optB88-vdW gives Y3Ru2Zn4 (C2/m) (+3% biaxial strain in the (001) plane) a density of states within about 0.2 eV of the Fermi level of 0.645 states/eV per atom. r2SCAN-L predicts that nickel ditelluride (NiTe2) (R-3m, No. 166) has a density of states within about 0.2 eV of the Fermi level of 0.657 states/eV per atom and a mean Fermi velocity of 4.045 10⁵ m/s. hybrid DFT (HSE06) predicts that CoTa7 (I4/mmm, No. 139) has a density of states within about 0.2 eV of the Fermi level of 0.640 states/eV per atom, a spin polarisation near the Fermi level of -9.02 % and a largest spin moment on one atom of 1.821 μB. DFT-PBEsol predicts that ZrHfB4 (P6/mmm, No. 191) ((10-10) plane strained biaxially by -1%) has a density of states within about 0.2 eV of the Fermi level of 0.101 states/eV per atom, an energy relative to the unstrained cell of 4.125 meV/atom and a mean in-plane stress, positive in tension of -6.622 GPa. HISS predicts that SnCo4U (F-43m, No. 216) (+1.5% uniaxial strain parallel to [111]) has a density of states within about 0.2 eV of the Fermi level of 0.473 states/eV per atom, an energy relative to the unstrained cell of 2.170 meV/atom and a uniaxial stress, positive in tension of 3.449 GPa. TM gives Sn2GePb (I-42d, No. 122) (+1.5% uniaxial strain parallel to [001]) a density of states within about 0.2 eV of the Fermi level of 0.104 states/eV per atom. DFT-PBEsol predicts that IrLaBa2O6 (C2/m, No. 12) ((001) plane strained biaxially by +0.5%) has a density of states within about 0.2 eV of the Fermi level of 0.352 states/eV per atom, a spin polarisation near the Fermi level of -90.76 %, a largest spin moment on one atom of 0.840 μB, an energy relative to the unstrained cell of 0.286 meV/atom and a mean in-plane stress, positive in tension of 0.681 GPa. rev-vdW-DF2 gives Hg3Pt3Sc2Zr (Amm2, No. 38) a density of states within about 0.2 eV of the Fermi level of 0.751 states/eV per atom. DFT-PBEsol predicts that Pd2Rh7Ni (C2, No. 5) ((001) plane strained biaxially by -0.8%) has a density of states within about 0.2 eV of the Fermi level of 1.562 states/eV per atom, a spin polarisation near the Fermi level of -0.78 %, a largest spin moment on one atom of 0.129 μB, an energy relative to the unstrained cell of 2.909 meV/atom and a mean in-plane stress, positive in tension of -4.552 GPa. r2SCAN+rVV10 predicts that elemental silicon (Si) (Pm-3m, No. 221) has a density of states within about 0.2 eV of the Fermi level of 0.393 states/eV per atom. DFT-PBEsol gives CuMo2Al3 (P4/mmm, No. 123) ((001) plane strained biaxially by -1%) a density of states within about 0.2 eV of the Fermi level of 0.562 states/eV per atom, an energy relative to the unstrained cell of 2.191 meV/atom and a mean in-plane stress, positive in tension of -2.389 GPa. r2SCAN+D3(BJ)-ATM gives Sn2Cu3Pd4 (C2/m, No. 12) ((100) plane strained biaxially by +2%) a density of states within about 0.2 eV of the Fermi level of 0.276 states/eV per atom and a mean in-plane stress, positive in tension of 4.940 GPa. DFT (LDA) predicts that MoScMg2O6 (C2/m, No. 12) has a density of states within about 0.2 eV of the Fermi level of 0.368 states/eV per atom. AM05 predicts that Cu6IrNi (P4/mmm, No. 123) ((001) plane strained biaxially by +2%) has a density of states within about 0.2 eV of the Fermi level of 0.666 states/eV per atom. DFT-PBEsol gives Pd2Sc (Fd-3m, No. 227) (remark: doubtful: two programs disagree under PBEsol) a density of states within about 0.2 eV of the Fermi level of 0.713 states/eV per atom. MS0 gives MnP-type WP (Pnma) a density of states within about 0.2 eV of the Fermi level of 0.368 states/eV per atom. DFT-PBEsol predicts that ScAuPd4 (F-43m) (on the lattice of ErAuPd4) (remark: doubtful) has a density of states within about 0.2 eV of the Fermi level of 0.647 states/eV per atom. DFT (r2SCAN) predicts that TiSc2P3 (P-3m1, No. 164) has a density of states within about 0.2 eV of the Fermi level of 0.357 states/eV per atom. PBEsol+SOC gives MgGdPd4In2 (R-3m) a density of states within about 0.2 eV of the Fermi level of 0.390 states/eV per atom, a largest spin moment on one atom of 6.762 μB and a largest orbital moment on one atom, in size of 0.039 μB. DFT-PBEsol predicts that Cr5Ta3 (Cmmm, No. 65) (uniaxial [010] strain of +3%, laterally clamped) has a density of states within about 0.2 eV of the Fermi level of 0.714 states/eV per atom, an energy relative to the unstrained cell of 12.36 meV/atom and a uniaxial stress, positive in tension of 9.529 GPa. DFT (r2SCAN) gives Ta2Co2SiGe (Pm) a density of states within about 0.2 eV of the Fermi level of 0.676 states/eV per atom. r2SCAN+rVV10 gives NiNb3W2 (Pmmm, No. 47) (lattice fixed to that of W2Mo3Ni) a density of states within about 0.2 eV of the Fermi level of 0.821 states/eV per atom. hybrid DFT (HSE06) gives GaIr2Fe4Si (P-4m2, No. 115) a density of states within about 0.2 eV of the Fermi level of 0.251 states/eV per atom, a spin polarisation near the Fermi level of 21.44 % and a largest spin moment on one atom of 3.381 μB. DFT-PBEsol gives 1T-palladium diselenide (P-3m1, No. 164) a density of states within about 0.2 eV of the Fermi level of 0.406 states/eV per atom and a mean Fermi velocity of 5.714 10⁵ m/s.